Computed values

[r2SCAN+D3(BJ)] TiS2 (titanium disulfide) (#186), nanosheet, thickness of 5 layers: cleaving energy = 0.42 J/m2